DFT results

SiO<sub>2</sub>(101) (α-cristobalite, 4.9 single silanols/nm²), band of the antisymmetric Ga-C stretch of CH3 bonded to Ga (one mode per cell) at the reacting site after the step O-SiMe3* + GaMe3 → O-GaMe2* + SiMe4 (earlier: SiMe3(NMe2) binds at O-H and loses NMe2 as HNMe2), lateral cell size 1.6 nm²
functional: rev-vdW-DF2
remark: not checked against measurements; the product may have lower forms
absolute IR intensity A per cell (E-field perpendicular to the surface): 5.6 km/mol

H/Si(110) (H-capped everywhere but the reacting site), band of the Si-H stretch of SiH2 bonded to Ge and Si (2 modes per cell) at the reacting site after the step Si2H6(g) → Si2H5* + H* (at two bonded surface atoms (bare Si and bare Ge)), lateral cell size 1.3 nm²
functional: rev-vdW-DF2
remark: not checked against measurements; the product may have lower forms
absolute IR intensity A per cell (E-field perpendicular to the surface): 10 km/mol

a-InGaZnO<sub>4</sub> terminated by OH at an areal density of 6.9 nm⁻², band of the C-C stretch of CH3 bonded to C (mixed with the O-C stretch of CH bonded to two C and O; the lower in wavenumber of 2 such; one mode per cell) at the reacting site before the step O-AlMe(OiPr)* + H2O → O-Al(OH)(OiPr)* + CH4 (earlier: AlMe2(OiPr) monomer binds at O-H and loses Me as CH4), lateral cell size 1.2 nm²
functional: PBEsol
remark: not checked against measurements; one small patch, and a learned potential made the glass; rough, from few k-points
IR intensity per cell summed over both in-plane directions: 25 km/mol

β-Si<sub>3</sub>N<sub>4</sub>(0001) surface terminated with 6.0 NH<sub>2</sub> and 6.0 NH per nm², band of the Si-N stretch of NH2 bonded to Si (the lower in wavenumber of 2 such; one mode per cell) at the reacting site after the step N-HfCl(NH2)2* + NH3 → N-Hf(NH2)3* + HCl (earlier: HfCl4 binds at N-H and loses Cl as HCl, then NH3 replaces the grafted group's Cl with NH2, releasing HCl (twice)), lateral cell size 1.5 nm²
functional: rev-vdW-DF2
remark: not checked against measurements; the product may have lower forms; less sure, as it couples to atoms that were held
absolute IR intensity A per cell (E-field perpendicular to the surface): 7.6 km/mol

hydroxylated m-HfO<sub>2</sub>(-111) with 2.3 terminal and 2.3 bridging OH groups per nm², band of the bend of CH bonded to two C and Hf (mixed with the C-C stretch of CH bonded to two C and Hf; the 3rd highest in wavenumber of 6 such; 4 modes per cell) at the reacting site after the step O-H* + HfCp2Cl2 → O-Hf(C5H5)2Cl* + HCl, lateral cell size 1.3 nm²
functional: rev-vdW-DF2
remark: not checked against measurements; the product may have lower forms
absolute IR intensity A per cell (E-field perpendicular to the surface): 1.9 km/mol

Mo(110) (clean), band of the rock of CH3 bonded to Si (mixed with the rock of CH3 bonded to Mo and Si; the lower in wavenumber of 2 such; one mode per cell) at the reacting site after the step SiMe3(NMe2) → SiMe3* + NMe2*, lateral cell size 1.1 nm²
functional: r2SCAN+rVV10
remark: not checked against measurements; the product may have lower forms
absolute IR intensity A per cell (E-field perpendicular to the surface): 0.8 km/mol

hydroxylated α-Al<sub>2</sub>O<sub>3</sub>(0001) slab bearing 15.3 bridging OH per square nanometer of surface, band of the Mo-Cl stretch of Cl bonded to Mo (the lower in wavenumber of 2 such; one mode per cell) at the reacting site after the step O-MoCl4* + H2O → O-MoCl3(OH)* + HCl (earlier: MoCl5 binds at O-H and loses Cl as HCl), lateral cell size 1.4 nm²
functional: r2SCAN+rVV10
remark: not checked against measurements; the product may have lower forms; less sure, as it couples to atoms that were held
absolute IR intensity A per cell (E-field perpendicular to the surface): 1.2 km/mol